DFT results

monoclinic Ga₂Mg₂SrN₄ (Cm) by HSE06 with spin-orbit coupling where it matters, at 300 K → HSE06 electron DOS mass 0.23 mₑ
monoclinic Ga₃SiCN₃ (Pm) by HSE06 with spin-orbit coupling where it matters, at 300 K → HSE06 electron DOS mass 0.27 mₑ
scheelite-type PrAsO₄ by HSE06 with spin-orbit coupling where it matters, at 300 K (remark: without spin-orbit coupling) → HSE06 electron DOS mass 0.79 mₑ
beta-Sr₂SiO₄ (P2₁/c) by HSE06 with spin-orbit coupling where it matters, at 300 K → HSE06 electron DOS mass 0.43 mₑ
chalcopyrite AlAgTe₂, carriers: electrons by HSE06 with spin-orbit coupling where it matters, at 300 K → HSE06 electron DOS mass 0.14 mₑ
rhombohedral AlLaO₃ (R3̄c) by HSE06 with spin-orbit coupling where it matters, at 300 K → HSE06 electron DOS mass 0.92 mₑ
T2-Al₂MgC₂ (P3̄m1) by HSE06 with spin-orbit coupling where it matters, at 300 K → HSE06 electron DOS mass 1.24 mₑ
rhombohedral ZrMgN₂ (R3̄m) by HSE06 with spin-orbit coupling where it matters, at 300 K → HSE06 electron DOS mass 0.97 mₑ